Calculated properties

Ti-Ni-Al compound TiNiAl6 (space group C2, No. 5), -2.4% [100] uniaxial strain; r2SCAN+rVV10; density of states within about 0.4 eV of the Fermi level: 0.371 states/eV per atom; energy relative to the unstrained cell: 4.699 meV/atom; uniaxial stress, positive in tension: -4.410 GPa
AsC2SbSc4 (space group P-6m2, No. 187); DFT-r2SCAN; lattice constant a: 3.428 Å; lattice constant c: 13.59 Å; density: 4.810 g/cm³; mean distance to the nearest neighbour: 2.472 Å; shortest distance from As to its first shell of neighbours: 2.789 Å; longest distance from As to its first shell of neighbours: 2.789 Å
C6H8N2 (space group P2_1/c, No. 14), under 3 GPa pressure; r2SCAN+D3(BJ); longest distance from N to its first shell of neighbours: 1.336 Å; change in volume: -13.88 %
yttrium gallium aluminum nitride (YGa3Al2N6) (space group C222, No. 21); PET-OMAD-S (machine-learned potential); shear modulus (Hill average): 66.64 GPa; Young's modulus (Hill average): 176.7 GPa; Poisson's ratio (Hill average): 0.326; longitudinal speed of sound in a polycrystal: 7.161 km/s; transverse speed of sound in a polycrystal: 3.643 km/s; elastic Debye temperature: 530.6 K
titanium nitride (Ti3N) (space group P6_322, No. 182); GFN1-xTB (tight binding); elastic constant C44: 70.74 GPa; Poisson's ratio (Hill average): 0.336; longitudinal speed of sound in a polycrystal: 7.606 km/s; transverse speed of sound in a polycrystal: 3.778 km/s; elastic Debye temperature: 527.5 K
GeO6SiSn (space group P1, No. 1), +0.8% biaxial strain parallel to (010); DFT-r2SCAN (remark: doubtful); hole mass (harmonic mean over directions): 4.094 m_e
Cd4GeO8Si (space group P2/m, No. 10), +2.4% biaxial strain parallel to (010); DFT-HSE06; volume: 11.6 Å³/atom
cobalt nickel germanide (Co6NiGe4) (space group P3m1, No. 156); DFT-PBEsol (remark: without LO-TO splitting); highest zone-center phonon frequency: 333 cm-1